Formula; Symmetry; Theory; Result
Ca2SrBaN8; P2, No. 3; optB88-vdW; ΔH_f -0.7 eV atom⁻¹
1T-PdTe2; -; HSE06+D3(BJ); lowest zone-centre optic mode frequency (negative when imaginary) 61.90 cm⁻¹